Computed values

formula & symmetry & system & theory & remark & computed widest gap near the Fermi level [eV] \\
\hline
monoclinic GdBiO₄ & C2/c, monoclinic & substitutional Sb impurity at the Bi site (Sb_Bi), 1 in 4 & DD-r2SCANH & doubtful & 2.382 \\